the reaction CO2* → CO* + O* on Ir(100) / optB88-vdW//rev-vdW-DF2 (remark: not checked against measurements) / ΔE of reaction with adsorbates at infinite separation: -0.95 eV
elementary step CO₂* → CO* + O* on RuSi(110) (CsCl structure, Ru/Si termination) precovered with 12.3 O nm⁻², periodic surface cell of 0.97 square nanometres / r2SCAN+rVV10//rev-vdW-DF2 (remark: not checked against measurements; the surface itself rearranges; the layer rearranges into a lower form than its reference; the layer rearranges into a higher form than its reference, and a lower one may exist; the layer has a lower arrangement that the search missed; the search may have missed a lower arrangement of the layer; may include a further rebuilding of the surface) / ΔE of reaction with adsorbates at infinite separation: -0.63 eV
hydrogen-covered InN(0001), reaction Al(CH3)3(g) + H* → Al(CH3)2* + CH4(g) (exchange with a surface group; the molecule's C atom bonds to the surface group's H atom, and the rest of the molecule stays on the surface) at a surface In atom, three-quarters of the surface atoms H-terminated, A = 1.30 nm² per cell / r2SCAN+rVV10 (remark: not checked against measurements; a carrier lies partly on the slab's underside; a structure isn't fully relaxed; its electronic state is in doubt; other bonds change too; the product isn't quite the equation's) / net reaction energy including product desorption, from separated reactants to separated products: -1.53 eV / energy required to desorb the gaseous product: 0.24 eV
SiF₃CH₃* → SiF₂CH₃* + F* elementary reaction on Si-terminated ZrSi₂ ((021) facet, axes c < a < b) / optB88-vdW//rev-vdW-DF2 (remark: not checked against measurements) / ΔE of reaction with adsorbates at infinite separation: -0.64 eV
reaction Hf(NH2)CpCl3* → HfCp(NH)Cl3* + H* on Hf/N-terminated HfN(100) / r2SCAN+rVV10//rev-vdW-DF2 (remark: this method puts whole depositions too far uphill) / ΔE of reaction with adsorbates at infinite separation: -0.97 eV
the reaction Rh(acac)(cod)* → Rh(cyclo[CCH2CH2CHCHCH2CH2CH])(acac)* + H* on Rh(100), acac: acetylacetonate, cod: 1,5-cyclooctadiene / r2SCAN+rVV10//rev-vdW-DF2 (remark: this method puts whole depositions too far uphill) / ΔE of reaction with adsorbates at infinite separation: -0.77 eV
Cl-covered Si₀.₅Ge₀.₅(100) surface (2×1, 1 Cl on each dimer atom), etch step (*Ge)GeCl3 + HCl(g) → *GeH + GeCl4(g) (HCl breaking the last Ge-Ge back bond; once the site has reacted with 2 Cl2), Ge site with initial bond lengths Ge–Cl 2.17, 2.17, 2.18 Å and Ge–Ge 2.57 Å, 2.57 Å bond cleaved, 1.22 nm² cell / RPBE//r2SCAN+rVV10 (remark: not checked against measurements; includes the strain of a crowded layer; may include the relief of strain in an etched pit; one random arrangement of the alloy) / reaction energy ΔE_r (free reactants → free products): -2.86 eV / ΔE (separated reactants → adsorbed products): -2.70 eV / E_des of the gaseous product: -0.15 eV
MoSi₂(110) surface step CH₃CCH₃(a) → CH₃CCH₂(a) + H(a) (tetragonal phase, Mo/Si-terminated) / rev-vdW-DF2 (remark: not checked against measurements) / ΔE of reaction with adsorbates at infinite separation: -0.03 eV
fluorinated α-Al2O3(1-102), with 8.2 terminal F and 8.2 bridging F per nm², etch step *AlF + HF(g) → *AlF-F + H (on 1 O), where F is shared with Al and Al (HF splitting its H-F bond), at a site with one Al that starts bonded to O at 1.83, O at 1.85, O at 1.88, O at 1.94, O at 2.00 and F at 1.93 Å, 1.22 nm² cell / rev-vdW-DF2//r2SCAN+rVV10 (remark: not checked against measurements; other bonds change too; the surface is metastable, as it has a lower form) / reaction energy ΔE_r (product relative to isolated reactants): 0.62 eV
reaction Al(iPr-amd)(C2H5)2* → Al(iPr-amd)(C2H5)* + C2H5* on Al/Cu-terminated θ-CuAl2(101), iPr-amd: N,N'-diisopropylacetamidinate / RPBE//rev-vdW-DF2 (remark: this method puts whole depositions too far uphill) / ΔE of reaction with adsorbates at infinite separation: -0.76 eV
vitreous MgAl₂O₄, reaction Al-O + HF → Al-F + H-O of one molecule with one Al-O bond, one scissile bond (1.84 Å, chosen for a low TS), attacked Al center bound to 5 O, leaving-group O to 2 Al and 1 Mg at 94° and 141° to the scissile bond / PBE0-D3(BJ) on r2SCAN+rVV10 geometries (remark: the same calculation in r2SCAN+rVV10 missed its lab check on reaction energies; a learned potential made the glass; other bonds change too; the search is unsure in glasses with a metal; the attacked bond doesn't fully break) / overall reaction energy from the free gas molecule and guest-free glass to the product (negative if downhill): -1.26 eV
H/Ge(100)-(2×1) with H-Ge-Ge-H dimers, etch step (*Ge)2GeCl2 → the surface without it + GeCl2(g) (GeCl2 leaving; once the site has reacted with 1 HCl), lateral cell size: 1.28 nm² / HSE06-D3(BJ)//r2SCAN+rVV10 with a ωB97M-V cluster correction (remark: not checked against measurements) / reaction energy to the adsorbed products, before desorption: 2.16 eV
acac elimination, SiCl₂OC(CH₃)(CHC(CH₃)(O))* → acac* + SiCl₂*, on Sc/Si-terminated ScSi(010) (c < a < b axis convention), acac: acetylacetonate / optB88-vdW//rev-vdW-DF2 (remark: not checked against measurements) / ΔE of reaction with adsorbates at infinite separation: -0.54 eV
N₂O* → NO* + N* on Cp-precovered Mo(110) (2.3 Cp/nm²), periodic surface cell of 1.75 square nanometres / optB88-vdW//rev-vdW-DF2 (remark: not checked against measurements; an adsorbed state may be short-lived; it may split as it lands) / ΔE of reaction with adsorbates at infinite separation: -1.98 eV
loss of one H atom from adsorbed CH₃CH₂I to the Ru(0001) surface, leaving CH₂CH₂I* and H*, at a chlorine precoverage of 5.9 atoms per nm², periodic surface cell of 1.02 square nanometres / RPBE//rev-vdW-DF2 (remark: not checked against measurements) / ΔE of reaction with adsorbates at infinite separation: 1.16 eV
CH₂C(CH)O(ads) → CH₂C(C)O(ads) + H(ads) on RuAl(110) with mixed Al/Ru termination / optB88-vdW//rev-vdW-DF2 (remark: not checked against measurements) / ΔE of reaction with adsorbates at infinite separation: 0.05 eV